DFT results

Within r²SCAN on HSE06 geometries, a complex of substitutional As and substitutional Be (AsC–BeC) in cubic diamond (C) (charge 0, spin 1/2, about C3v symmetry, nucleus: C with 3 C at 1.52 Å and 1 As at 1.80 Å, 1.8 Å from the atom with the most spin, mean of 3 alike) (remark: in a test radical the isotropic part was over 25% off the all-electron value) is found to have an isotropic ¹³C hyperfine coupling a of 8.27 MHz and an axial ¹³C hyperfine coupling b (A∥ = a + 2b) of 2.86 MHz. A complex of a C antisite on the Si site and interstitial H (C_Si–Hᵢ) in 3C-SiC (space group F4̄3m, cubic) (3C polytype, charge 0, spin 1/2, about C3v symmetry, nucleus: C with 3 C at 1.57 Å and 1 H at 1.65 Å, part of the defect and with the most spin) was studied in DD-PBE0 on HSE06 geometries, where its isotropic ¹³C hyperfine coupling a equals 71.3 MHz, its axial ¹³C hyperfine coupling b (A∥ = a + 2b) equals 47.4 MHz and its net spin on the atom (in its Voronoi cell) equals 0.405 electrons.